Computed values

amorphous indium-gallium oxide (3:1 In:Ga), O atom (bonded to 3 In and 1 Ga; 3.98 Å from the defect) at interstitial H (charge -1; as a hydroxyl; nearest metals In at 2.6 Å, Ga at 2.6 Å, In at 2.8 Å, In at 2.8 Å and In at 3.1 Å) by LAK on r2SCAN geometries (remark: such values missed their lab check; a learned potential made the glass; it may ionize in a larger cell; metals trap two of the electrons, and in HSE06 such forms are almost never as stable as charge +1; includes a lasting rearrangement of the glass) → C_Q (e²qQ/h) of ¹⁷O 3.63 MHz